Q: What does r2SCAN on HSE06 geometries give for the P-Hf pair (P_Ge–Hf_Ge) in hexagonal germanium oxide (charge 0, spin 1/2, about C1 symmetry, nucleus: Ge with 4 O at 1.73 to 1.75 Å, 3.2 Å from the atom with the most spin) (remark: this charge is never the stable one; the isotropic part lacks core polarization)?
A: The isotropic ⁷³Ge hyperfine constant is -37.2 MHz and the anisotropic ⁷³Ge hyperfine coupling constant b (A∥ = a + 2b) is -1.11 MHz.

Q: What does DD-PBE0 on HSE06 geometries give for Ga on Ge's site next to a vacancy of Ge in diamond-cubic Ge (Fd-3m) (at the measured lattice, charge 0, spin 1/2, about Cs symmetry, nucleus: Ge with 3 Ge at 2.48 to 2.53 Å, 3.58 Å from the atom with the most spin, mean of 2 alike) (remark: sensitive to the k-mesh; rough, as it's sensitive to the k-mesh; the isotropic part lacks core polarization)?
A: The isotropic ⁷³Ge hyperfine constant is -31.8 MHz and the anisotropic ⁷³Ge hyperfine coupling constant b (A∥ = a + 2b) is -1.48 MHz.

Task: estimate the DFT-HSE06 result for the vacancy-Sn pair (V_Si–Sn_Ge) in zinc blende GeSi (F4̄3m) (an ordered alloy, charge +1, spin 1/2, about Cs symmetry, nucleus: Ge with 3 Si at 2.40 to 2.44 Å, 3.86 Å from the atom with the most spin, mean of 2 alike) (remark: sensitive to the k-mesh; rough, as it's sensitive to the k-mesh; the isotropic part lacks core polarization).
Answer: isotropic ⁷³Ge hyperfine constant -22.6 MHz and anisotropic ⁷³Ge hyperfine coupling constant b (A∥ = a + 2b) -4.03 MHz